DFT results

Formula, Symmetry, Functional, Result
anorpiment (As2S3), -, r2SCAN+rVV10, elastic constant (C44) 8.1 GPa; elastic constant (C55) 0.8 GPa; elastic constant (C66) 17.3 GPa; elastic constant (C14) 0.3 GPa; elastic constant (C15) 1.5 GPa; elastic constant (C16) -0.4 GPa
orthorhombic CuRuZn3, Cmcm, r2SCAN, mean Bader basin volume (Ru) 17.0 Å³; mean Bader basin volume (Cu) 12.3 Å³; mean Bader basin volume (Zn) 12.1 Å³
hexagonal AsBTa2, P63/mmc, r2SCAN, reflectance (450 nm) 41 %; reflectance (550 nm) 46 %; reflectance (633 nm) 50 %; reflectance (650 nm) 51 %
tetragonal Ac2CuO4, I4/mmm, r2SCAN+U, mean Bader basin volume (Cu) 8.6 Å³; mean Bader basin volume (Ac) 20.6 Å³; mean Bader basin volume (O) 13.1 Å³
monoclinic CuFeSe4, P2/m, r2SCAN, net moment 0.49 μB/atom
Ba2Sc2O5, P4/mmm, r2SCAN, electron density of states mass 0.74 m_e; effective density of conduction states at 300 K 1.6e+19 per cm³; distance to the next conduction band 2.98 eV; hole mass 1.5 m_e; hole density of states mass 2.7 m_e; effective density of valence states at 300 K 1.1e+20 per cm³
hexagonal B2Mn3Sc, P6/mmm, r2SCAN, colour CIELAB (L*) 75; colour CIELAB (a*) -1; colour CIELAB (b*) -1; colour CIELAB (C*) 2
tetragonal AgAsCl6Tl2, I4/m, r2SCAN+rVV10, "electrons per atom (filled shells, Tl 6s) 2.0; band centre from the valence band top (filled shells, Tl 6s) -4.20 eV; electrons per atom (filled shells, Tl 6p) 0.7; electrons per atom (filled shells, Ag 4d) 9.8; band centre from the valence band top (filled shells, Ag 4d) -2.78 eV; electrons per atom (filled shells, As 4s) 2.0"
Ca3Mn2O7, Cmcm, r2SCAN+U shifted to the HSE06 gap, theoretical onset above band gap 0.14 eV; onset of direct absorption at 10 per μm 3.10 eV; direct absorption at 589 nm 0.00 per μm; efficiency of an ideal solar cell 0.5 μm thick by direct absorption 6.6 %
MnZrF6, R-3, r2SCAN+U shifted to the HSE06 gap, onset of direct absorption at 1 per μm 5.96 eV; theoretical onset above band gap 0.01 eV; onset of direct absorption at 10 per μm 6.02 eV; direct absorption at 589 nm 0.00 per μm; efficiency of an ideal solar cell 0.5 μm thick by direct absorption 0.0 %
tetragonal AlB2Co5Ti2, P4/mbm, r2SCAN, "electrons per atom (filled shells, Ti 3d) 2.8; band centre from the Fermi level (filled shells, Ti 3d) -2.69 eV; electrons per atom (filled shells, Co 3d) 7.9; band centre from the Fermi level (filled shells, Co 3d) -2.48 eV; electrons per atom (filled shells, Al 3p) 2.5; band centre from the Fermi level (filled shells, Al 3p) -3.91 eV"
monoclinic C8H14CuO12, P21, r2SCAN+rVV10, bulk over shear modulus 2.47; longitudinal sound speed 4.50 km/s; transverse sound speed 2.31 km/s; mean sound speed 2.59 km/s; Debye temperature 377 K; minimum lattice thermal conductivity 1.2 W/(m K)